Calculated properties

| Formula | Case | Theory | Remark | log10 of the net turnover frequency in s⁻¹ at 150 °C, neglecting competing reactions | log10 of the net turnover frequency in s⁻¹ at 250 °C, neglecting competing reactions | log10 of the net turnover frequency in s⁻¹ at 350 °C, neglecting competing reactions |
|---|---|---|---|---|---|---|
| amorphous Si3N4 film surface with NH2 and NH site densities of 4.3 and 4.3 nm⁻², respectively | reaction [C2H3O2]* + HfCpCl3 → Cl* + [C2H3O2]Hf(C5H5)Cl2 (HfCpCl3 = trichloro(cyclopentadienyl)hafnium) at a full inhibitor layer of acetic acid (bound by AcOH + NH2* → C2H3O2* + NH3; 4.3 per nm²), supercell area 1.16 nm², p_gas = 10 Pa | transition-state theory on optB88-vdW//r2SCAN+rVV10 | not checked against measurements; from a constrained structure, not a true saddle; its edge-sharing tetrahedra may be unusually reactive; one patch of a glass that a learned potential made; the slab has a lower form; the true top may be higher; with estimated vibrations | -6.8 | -6.2 | -5.8 |